First-principles data

## Pb4STe3 in R-3m, +3% biaxial strain in the (0001) plane
PBEsol results
E_strained − E_unstrained: 10.84 meV atom⁻¹
mean biaxial stress (tension positive): 1.807 GPa

## MnAu8Cu2 in C2/m
HSE06 results
remark: doubtful: it includes the strain energy of another functional's geometry
enthalpy of formation: -0.13 eV atom⁻¹

## Ga2O2Ti5Zr in Amm2, at the lattice parameters of Hf5ZrGa2O2
HSE06 results
electronic DOS in a window of about ±0.2 eV centered on the Fermi energy: 0.445 states/eV per atom

## CGe3Sn8 in P3m1, -1.5% (0001) biaxial strain
r²SCAN results
average volume per atom: 28.2 A^3/atom